First-principles data

Compound & Space group & Case & Method & Remark & Magnetic moment [Bohr magnetons per atom] \\
\hline
Fe4Ga3 & #139 & at the lattice parameters of Fe4Al3 & DFT (LDA) & - & 1.29 \\
Fe5MnP & #123 & - & hybrid DFT (HSE06) & doubtful: the cell isn't fully relaxed & 2.75 \\